DFT results

We ran PBEsol+DMFT on MoPt₂ [I4/mmm] and found that its calculated Eg is 0.00 eV.
We ran DFT (r2SCAN) on davemaoite (CaO₃Si) [Pm-3m] and found that its formation energy from the elements is -3.08 eV/atom. In the lab, CaO3Si (phase not stated) shows a formation enthalpy of -378.6 kcal/mol (298 K).
When CrCu₂SbTe₄ [R-3m] ((1+1) SL) is calculated with PBEsol+DMFT, the calculated Eg is 0.32 eV.
We ran DFT (r2SCAN) on InGaV2O8 [P-1] (2 + 2 superlattice) and found that its formation energy from the elements is -2.29 eV/atom.